MS-B86bl gives a neutral In vacancy (site 2 of 4) in In4GaP2Sb3 (P1) (30-atom cell) a calculated gap between filled and empty levels of 0.000 eV.

r²SCAN gives As substituting for Si (site 7 of 10) in SnGeSi10 (Pmm2) (1 in 20) a calculated gap between filled and empty levels of 0.000 eV.

HSE06 predicts that Ti<sub>i</sub> (q = 0) in spinel cadmium indium oxide (28 atoms/cell) has a calculated gap between filled and empty levels of 0.000 eV.

MN12-SX predicts that Au<sub>Cd</sub> (site 1 of 4) in Cd<sub>4</sub>Zn<sub>2</sub>S<sub>5</sub>Se (P3m1) (substituted fraction x = 1/12) has a calculated gap between filled and empty levels of 0.000 eV.

HSE06 gives Bi substituting for Sn in CdIn2SnAs4 (I-42m) (1 in 4) a calculated gap between filled and empty levels of 0.000 eV.

r2SCAN+D4+SOC gives Cd<sub>2</sub>OSe (Pnma) a calculated gap between filled and empty levels of 0.043 eV.

HSE06 predicts that In substituting for Hg (next to 1 Se and 3 Te) in CdHg3SeTe3 (Amm2) (1 in 12) has a calculated gap between filled and empty levels of 0.000 eV.

r2SCAN0 gives Se<sub>V</sub> in calcium metavanadate (CaV<sub>2</sub>O<sub>6</sub>) (C2/m) (substituted fraction x = 1/6) a calculated gap between filled and empty levels of 2.498 eV, a net spin moment of the cell of 1 μB and a largest spin moment on one atom of 0.152 μB.

HSE06+D3(BJ) gives Zn<sub>In</sub> (next to 6 S) in In<sub>2</sub>Sb<sub>2</sub>S<sub>3</sub>Te<sub>3</sub> (R3m) (25% Zn substitution) a calculated gap between filled and empty levels of 0.000 eV.

SOGGA11-X gives Sb substituting for Te in Ba6S5Te (C2/m) (1 in 4) a calculated gap between filled and empty levels of 2.581 eV and a net spin moment of the cell of 1 μB.

rVV10 gives Au<sub>Sn</sub> in SnSb<sub>2</sub>Te<sub>4</sub> (R-3m) (substituted fraction x = 1/4) a calculated gap between filled and empty levels of 0.000 eV.

HSE06 predicts that Pt<sub>Pd</sub> in TiPdSi (Pnma) (substituted fraction x = 1/8) has a calculated gap between filled and empty levels of 0.022 eV.